First-principles data

| Formula | Space group | Theory | Density of states within about 0.4 eV of the Fermi level [states/eV per atom] |
|---|---|---|---|
| SrAg2AuGa4 | I4/mmm | PBEsol | 0.390 |